MoSi2 (I4/mmm) by r2SCAN meta-GGA (remark: not checked against measurements; may not be converged with the cell's size) => energy of formation of a Schottky defect per formula unit in the dilute limit 7.18 eV, energy to form two complementary antisites, unbound and far apart 9.33 eV, Mo Frenkel defect formation energy per pair, non-interacting limit 12.50 eV, Si Frenkel defect formation energy per pair, non-interacting limit 7.46 eV